Zr3Al (#221) by phonons alone in PBEsol, at 300 K => electronic mean free path ℓ at T = 300 K 4.8 nm
LiNiBeSi (#216) by phonons alone in PBEsol, at 300 K => electronic mean free path ℓ at T = 300 K 12.1 nm
Ni3N (P6322) by phonons alone in PBEsol, at 300 K => electronic mean free path ℓ at T = 300 K 6.4 nm
ScRh2In (#123) by phonons alone in PBEsol, at 300 K => electronic mean free path ℓ at T = 300 K 14.7 nm
ZrSnTe (#129) by phonons alone in PBEsol, at 300 K => electronic mean free path ℓ at T = 300 K 15.2 nm
ScTa2C3 (#164) by phonons alone in PBEsol, at 300 K => electronic mean free path ℓ at T = 300 K 6.6 nm
AcTcSi (#129) by phonons alone in r2SCAN, at 300 K => electronic mean free path ℓ at T = 300 K 3.3 nm
SrAgCd (#44) by phonons alone in PBEsol, at 300 K => electronic mean free path ℓ at T = 300 K 8.2 nm
YPt2Be2C (I4/mmm) by phonons alone in PBEsol, at 300 K => electronic mean free path ℓ at T = 300 K 16.4 nm
SrAl2 (Imma) by phonons alone in PBEsol, at 300 K => electronic mean free path ℓ at T = 300 K 15.3 nm
NaLi2Pd3 (#160) by phonons alone in PBEsol, at 300 K => electronic mean free path ℓ at T = 300 K 26.6 nm
LiAu5 (#189) by phonons alone in PBEsol, at 300 K => electronic mean free path ℓ at T = 300 K 21.5 nm